scheelite lutetium orthovanadate
functional: r2SCAN+SOC
calculated band gap: 2.93 eV
experiment: LuVO4 (I41/amd): band gap = 3.8 eV (single crystal)

GaKTe2 (No. 140)
functional: HSE06
softest optical mode frequency at q = 0 (negative if unstable): 59.30 cm⁻¹

Ag2SrSiSTe3 (No. 8)
functional: MACE-MPA-0 (machine-learned potential)
average volume per atom: 30.8 Å³/atom

Ga2CuPd (No. 225)
functional: vdW-DF2
softest optical mode frequency at q = 0 (negative if unstable): 62.96 cm⁻¹

Pt3Se4S2 (No. 12)
functional: optB88-vdW
formation enthalpy: -0.42 eV/atom

Ga2CuLiSe4 (No. 121), +1% uniaxial strain along [100]
functional: PBEsol
average volume per atom: 22.0 Å³/atom

TiYF6 (No. 225)
functional: LDA
DOS within ~0.2 eV of EF: 0.835 states/eV per atom
spin polarisation near the Fermi level: 99.98 %
maximum atom-resolved spin moment: 0.873 μB

GaAl2Lu2N5 (No. 166)
functional: r2SCAN
εs: 37.6